DFT results

Within RPBE//rev-vdW-DF2, bond cleavage in CH₃OH* yielding CH₂OH* and H* on the (0001) facet of Ru after preadsorption of 1.3 C5H4Et per nm² (in-plane cell area 1.59 nm²) (remark: the clean surface's cell may differ in width) is found to have a ΔΔE_TS (covered − clean, each vs. gas phase) of 0.27 eV.